Al2IrO6 [P42/mnm], (110) surface, ending in O (out of 3 O) over 2 O (out of 3 O) and Al4Ir2O6 by r2SCAN → direction-averaged surface stress (tensile positive) 1.6 N/m
LaCuSb2 [P4/nmm], (001) surface, ending in half a plane of Sb over La by r2SCAN+rVV10 → direction-averaged surface stress (tensile positive) 0.3 N/m
CsAuCl₄ (cesium tetrachloroaurate) [C2/c], (10-1) face, top layer Cl, then Cl and CsAu by r2SCAN+rVV10 → direction-averaged surface stress (tensile positive) 0.2 N/m
YNi₂B₂C (yttrium nickel borocarbide) [I4/mmm], (101) face, top layer half a layer of Y, then Ni by r2SCAN → direction-averaged surface stress (tensile positive) 1.0 N/m
YGa₂(10-10) [P6/mmm], top layer half a layer of Y, then Ga by r2SCAN → direction-averaged surface stress (tensile positive) 0.6 N/m
michenerite (BiPdTe), (110) face, top layer Bi, then BiPd₂Te by r2SCAN+rVV10 → direction-averaged surface stress (tensile positive) 0.5 N/m
Sc₂O₂Te(001) [I4/mmm], top layer half a layer of Te, then Sc by r2SCAN → direction-averaged surface stress (tensile positive) 1.5 N/m
HgSn₃SbP(100) [P2₁/m], top layer Sn, then Hg by r2SCAN+rVV10 → direction-averaged surface stress (tensile positive) -0.4 N/m